DFT results

Calculations on barium on the strontium site (next to 4 Ag and 3 Ga) in monoclinic GaAgSr2 in P21/m, no. 11 (1 out of 16) with GGA-PBEsol yield a substitution energy of 0.08 eV.

Calculations on the monoclinic Na5Cl4Br (1 1 0) surface in C2/m, no. 12 (7.6 Å thick layer) with v2-sregTM yield a theoretical band gap of 4.54 eV.

With rev-vdW-DF2, we obtain for the (010) surface of RhCoCuAl3 in Amm2 (10.4 Å film) (remark: doubtful: it includes the strain energy of another functional's geometry) a specific surface energy of 1.68 J/m^2.

With r²SCAN, we obtain for Ge substituting for Si in chalcopyrite ZnSiAs2 in I-42d (1 in 8) a substitution energy of 0.21 eV.

Calculations on a neutral Se vacancy (site 3 of 3) in La8Ge3Se5 in R-3m (32-atom cell, from the pure elements) with MS1 (remark: doubtful: it includes the strain energy of another functional's geometry) yield an E_f of 4.72 eV.

With r²SCAN+D4, we obtain for LuBiO4 in C2/c a harmonic mean of the directional hole effective masses of 2.909 m₀.

With MACE-MPA-0 (machine-learned potential), we obtain for monoclinic OsRuPO5 in C2/c, no. 15 a bulk elastic modulus of 115 GPa.

Calculations on tetragonal UNa4O5 in I4/m, no. 87 with HSE yield a volume per atom of 13.2 Å³/atom.

Calculations on half-Heusler PtTmSb with GGA-PBEsol yield a unit-cell parameter a of 6.522 Å.

With GGA-PBEsol, we obtain for Mo12Sn3Pb in Fm-3 a heat of formation of 0.11 eV per atom.

With HSE12s, we obtain for cubic AuMoTi2 in Fm-3m, no. 225 a D(E) averaged from about 0.4 eV below to about 0.4 eV above E_F of 0.690 states/eV per atom.

With r²SCAN+rVV10, we obtain for zinc on the magnesium site (site 1 of 2) in trigonal Sc9Mg3O2 in P-3m1, no. 164 (1 out of 6) a D(E) averaged from about 0.4 eV below to about 0.4 eV above E_F of 0.848 states/eV per atom.

Calculations on GaAl3P3Sb in R3m with DFT-LDA (remark: doubtful: it includes the strain energy of another functional's geometry) yield a heat of formation of -0.42 eV per atom.

Calculations on the cubic CrAsTe (0 0 1) surface in P213, no. 198 (9.4 Å thick layer) with r²SCAN (remark: doubtful: it includes the strain energy of another functional's geometry) yield a specific surface energy of 0.73 J/m^2.

With r²SCAN, we obtain for Rh substituting for Ga (site 1 of 2) in beta-Ga2Se3 in Cc (8.33% Rh) a theoretical maximum gap around the Fermi energy of 0.626 eV and a theoretical ε(lowest unoccupied) − ε(highest occupied) of 0.240 eV. In experiments on undoped Ga2Se3 (β, Cc), the band gap is 2.04 eV (77 K, indirect, electroabsorption).

With PBEsol+SOC, we obtain for Mn substituting for Sn in Cu2HgSnTe4 in I-42m (1 in 4) (remark: doubtful: the moment doesn't fit the electron count, so bands are partly filled on this k-mesh) a total spin magnetic moment of the cell of 3.699 μB, a largest local spin magnetic moment μ_spin of 3.925 μB and a maximum on-site orbital magnetic moment (absolute value) of 0.044 μB.